Within DFT-r2SCAN, spinel cadmium indium selenide is found to have a high-frequency dielectric constant ε_∞ (r2SCAN) of 8.00.
Within DFT-r2SCAN, Ag5 Cd4 Cu1 Ga2 In8 Li4 S24 (space group P-4) is found to have a high-frequency dielectric constant ε_∞ (r2SCAN) of 6.45.
V2O5 (vanadium pentoxide) (space group C2/m) was studied in DFT-r2SCAN, where its high-frequency dielectric constant ε_∞ (r2SCAN) equals 5.18. Experiment gives V2O5 (Pmmn) an electronic permittivity of 4.
Ba1 O2 Sr1 (space group R-3m) was studied in DFT-r2SCAN, where its high-frequency dielectric constant ε_∞ (r2SCAN) equals 3.74.
Be3 O4 Sr1 (space group P-62c) was studied in DFT-r2SCAN, where its high-frequency dielectric constant ε_∞ (r2SCAN) equals 2.98.
Within DFT-r2SCAN, Si2P2H7 (space group P-1) is found to have a high-frequency dielectric constant ε_∞ (r2SCAN) of 3.24.
Zr2ON2 (space group C2/m) was studied in DFT-r2SCAN, where its high-frequency dielectric constant ε_∞ (r2SCAN) equals 7.59.
Within DFT-r2SCAN, Hg1 O40 Si8 Sr23 (space group P2) is found to have a high-frequency dielectric constant ε_∞ (r2SCAN) of 3.26.
KSbF5 (space group P1) was studied in DFT-r2SCAN, where its high-frequency dielectric constant ε_∞ (r2SCAN) equals 2.14.
Within DFT-r2SCAN, Hf2 Lu1 N5 Zr1 (space group Cmc21) is found to have a high-frequency dielectric constant ε_∞ (r2SCAN) of 9.49.
Within DFT-r2SCAN, Cl1 F3 Ge1 Sn1 (space group P213) is found to have a high-frequency dielectric constant ε_∞ (r2SCAN) of 3.68.
Within DFT-r2SCAN, Be3 N10 Si5 Zn2 (space group Pc) is found to have a high-frequency dielectric constant ε_∞ (r2SCAN) of 4.50.
Al1 C2 N1 Si2 (space group P3m1) was studied in DFT-r2SCAN, where its high-frequency dielectric constant ε_∞ (r2SCAN) equals 5.77.
Al3 B1 N4 (space group I-42m) was studied in DFT-r2SCAN, where its high-frequency dielectric constant ε_∞ (r2SCAN) equals 4.46.
Within DFT-r2SCAN, Ac1 Nb1 O4 (space group I41/a) is found to have a high-frequency dielectric constant ε_∞ (r2SCAN) of 4.02.
Na1 S2 Sm1 (space group R-3m) was studied in DFT-r2SCAN, where its high-frequency dielectric constant ε_∞ (r2SCAN) equals 4.95.
Within DFT-r2SCAN, ZnTe2 (space group P-421m) is found to have a high-frequency dielectric constant ε_∞ (r2SCAN) of 8.75.
Within DFT-r2SCAN, 2H-tin disulfide (space group P-3m1) is found to have a high-frequency dielectric constant ε_∞ (r2SCAN) of 6.72. Experiment gives SnS2 (P-3m1) an electronic permittivity of 5.7 (along c, infrared reflectivity).
Within DFT-r2SCAN, K1 O2 Sb1 (space group C2/c) is found to have a high-frequency dielectric constant ε_∞ (r2SCAN) of 3.56.
Within DFT-r2SCAN, Al1 Be3 Cu1 O5 (space group P3m1) is found to have a high-frequency dielectric constant ε_∞ (r2SCAN) of 4.20.
Within DFT-r2SCAN, Cs1 Pa1 S3 (space group Pm-3m) is found to have a high-frequency dielectric constant ε_∞ (r2SCAN) of 7.38.
Within DFT-r2SCAN, tetragonal silver(II) oxide is found to have a high-frequency dielectric constant ε_∞ (r2SCAN) of 17.76.
Tl4CdO3 (space group R-3m) was studied in DFT-r2SCAN, where its high-frequency dielectric constant ε_∞ (r2SCAN) equals 8.89.
Within DFT-r2SCAN, spinel ZnSc2Se4 is found to have a high-frequency dielectric constant ε_∞ (r2SCAN) of 8.05.
LiZnBeAlS4 (space group I-4) was studied in DFT-r2SCAN, where its high-frequency dielectric constant ε_∞ (r2SCAN) equals 4.65.
TiGe2O6 (space group P42/mnm) was studied in DFT-r2SCAN, where its high-frequency dielectric constant ε_∞ (r2SCAN) equals 4.95.
Within DFT-r2SCAN, Hg1 Mg1 P4 Si2 (space group I-4) is found to have a high-frequency dielectric constant ε_∞ (r2SCAN) of 9.72.
Within DFT-r2SCAN, Ca3 Li6 Mg1 N8 P2 (space group P1) is found to have a high-frequency dielectric constant ε_∞ (r2SCAN) of 4.45.
MgHgGeSiAsP3 (space group P1) was studied in DFT-r2SCAN, where its high-frequency dielectric constant ε_∞ (r2SCAN) equals 10.67.
Within DFT-r2SCAN, Ba8 Ga4 Hf1 O24 Te2 Ti1 (space group C2/m) is found to have a high-frequency dielectric constant ε_∞ (r2SCAN) of 4.48.
Within DFT-r2SCAN, K2Zn3H8 (space group Pc) is found to have a high-frequency dielectric constant ε_∞ (r2SCAN) of 3.21.
ZnUO4 (zinc uranate) (space group Pbcn) was studied in DFT-r2SCAN, where its high-frequency dielectric constant ε_∞ (r2SCAN) equals 5.58.